First-principles data

compound & space group & system & functional & ionisation energy [eV] \\
\hline
trigonal BiScTeO6 & P-31c, no. 163 & (0001) surface & r²SCAN & 5.78 \\
Y2ScIrS6 & P21/c & (001) surface & r²SCAN & 4.91 \\
monoclinic K3LiCuSiAs3 & P21/m, no. 11 & (0 0 1) surface & r2SCAN+rVV10 & 3.32 \\
Lu2Ge2O7 & C2/m & (110) surface & r²SCAN & 7.09 \\
orthorhombic SrMg2O3 & Immm, no. 71 & (0 1 0) surface & r²SCAN & 4.54 \\
monoclinic BeIn4Se7 & C2, no. 5 & (1 0 1) surface & r²SCAN & 6.37 \\
trigonal Mg2Sb2Te5 & P-3m1, no. 164 & (0001) surface & r²SCAN & 4.97 \\
tetragonal YOF & - & (1 0 1) surface & r²SCAN & 6.28 \\